Computed values

Pd3Au2Bi (space group Cmmm, No. 65) was studied in DFT-r2SCAN, where its ⟨q_Bader⟩(Pd) equals -0.09 e, its ⟨q_Bader⟩(Au) equals -0.23 e and its ⟨q_Bader⟩(Bi) equals 0.72 e.
Within DFT-r2SCAN, Ti4GaSbN2 (space group P-6m2, No. 187) is found to have a ⟨q_Bader⟩(Ti) of 1.46 e, a ⟨q_Bader⟩(Ga) of -1.01 e, a ⟨q_Bader⟩(Sb) of -0.97 e and a ⟨q_Bader⟩(N) of -1.94 e.
Within DFT-r2SCAN, YPu5P6 (space group C2/m, No. 12) is found to have a ⟨q_Bader⟩(Y) of 1.84 e, a ⟨q_Bader⟩(Pu) of 1.58 e and a ⟨q_Bader⟩(P) of -1.62 e.
YAuGeTe3 (space group Cmcm, No. 63) was studied in r2SCAN+rVV10, where its ⟨q_Bader⟩(Y) equals 1.81 e, its ⟨q_Bader⟩(Au) equals -0.55 e, its ⟨q_Bader⟩(Ge) equals 0.50 e and its ⟨q_Bader⟩(Te) equals -0.59 e.
Within r2SCAN+rVV10, Ag2HgGeSe2S2 (space group Fmm2, No. 42) is found to have a ⟨q_Bader⟩(Ag) of 0.39 e, a ⟨q_Bader⟩(Hg) of 0.52 e, a ⟨q_Bader⟩(Ge) of 1.22 e, a ⟨q_Bader⟩(Se) of -0.54 e and a ⟨q_Bader⟩(S) of -0.72 e.
Within DFT-r2SCAN, Y3Pd2Ga9 (space group Immm) is found to have a ⟨q_Bader⟩(Y) of 1.62 e, a ⟨q_Bader⟩(Pd) of -0.86 e and a ⟨q_Bader⟩(Ga) of -0.35 e.
SrPbMn2Cl8 (space group I-4m2, No. 119) was studied in r2SCAN+U+rVV10, where its ⟨q_Bader⟩(Sr) equals 1.66 e, its ⟨q_Bader⟩(Pb) equals 1.40 e, its ⟨q_Bader⟩(Mn) equals 1.42 e and its ⟨q_Bader⟩(Cl) equals -0.74 e.
CaCu4P2 (space group P42/mnm, No. 136) was studied in DFT-r2SCAN, where its ⟨q_Bader⟩(Ca) equals 1.39 e, its ⟨q_Bader⟩(Cu) equals 0.16 e and its ⟨q_Bader⟩(P) equals -1.02 e.
Within r2SCAN+U+rVV10, K3Mn2Br2Cl5 (space group I4/mmm, No. 139) is found to have a ⟨q_Bader⟩(K) of 0.88 e, a ⟨q_Bader⟩(Mn) of 1.44 e, a ⟨q_Bader⟩(Br) of -0.78 e and a ⟨q_Bader⟩(Cl) of -0.79 e.
Within r2SCAN+rVV10, NaGe3As3 (space group Pmc21, No. 26) is found to have a ⟨q_Bader⟩(Na) of 0.84 e, a ⟨q_Bader⟩(Ge) of 0.30 e and a ⟨q_Bader⟩(As) of -0.58 e.
SmCoSb3 (space group Pbcm, No. 57) was studied in DFT-r2SCAN, where its ⟨q_Bader⟩(Sm) equals 1.52 e, its ⟨q_Bader⟩(Co) equals -0.25 e and its ⟨q_Bader⟩(Sb) equals -0.42 e.
Within DFT-r2SCAN, Li2CeSe3 (space group C2/m, No. 12) is found to have a ⟨q_Bader⟩(Li) of 0.91 e, a ⟨q_Bader⟩(Ce) of 1.85 e and a ⟨q_Bader⟩(Se) of -1.22 e.
tetragonal CuRh2O4 was studied in DFT-r2SCAN, where its ⟨q_Bader⟩(Cu) equals 1.08 e, its ⟨q_Bader⟩(Rh) equals 1.40 e and its ⟨q_Bader⟩(O) equals -0.97 e.
Within r2SCAN+U, AgMo3O6(PO4)2 (space group P21/m, No. 11) is found to have a ⟨q_Bader⟩(Ag) of 0.86 e, a ⟨q_Bader⟩(Mo) of 2.81 e, a ⟨q_Bader⟩(P) of 3.91 e and a ⟨q_Bader⟩(O) of -1.22 e.
K7Pt4(CN)16·6H2O (space group P-1) was studied in r2SCAN+rVV10, where its ⟨q_Bader⟩(K) equals 0.89 e, its ⟨q_Bader⟩(Pt) equals 0.69 e, its ⟨q_Bader⟩(C) equals 0.88 e, its ⟨q_Bader⟩(O) equals -1.23 e, its ⟨q_Bader⟩(N) equals -1.44 e and its ⟨q_Bader⟩(H) equals 0.61 e.
Within DFT-r2SCAN, EuZn2Si2 (space group I4/mmm, No. 139) is found to have a ⟨q_Bader⟩(Eu) of 1.31 e, a ⟨q_Bader⟩(Zn) of 0.05 e and a ⟨q_Bader⟩(Si) of -0.70 e.